Computed values

oxygen vacancy with 2 incorporated fluorine atoms near the interface of amorphous HfO₂ on amorphous InGaZn₄O₇, in the amorphous InGaZn₄O₇, 0.9 Å away from interface 2; DFT-HSE06 (remark: one site in one model; shallow levels aren't counted); stable charge across the gap of amorphous InGaZn4O7 0.00 e
near-interface oxygen vacancy in a-Al₂O₃/a-InGaZn₄O₇, z = 3.0 Å into a-Al₂O₃ (z = 0 at interface 1), bonding neighbors: 3 Al; DFT-HSE06 (remark: one site in one model; shallow levels aren't counted; the defect moves or rebonds away from this site; a lower structure may be missing); stable charge across the gap of amorphous InGaZn4O7 2 e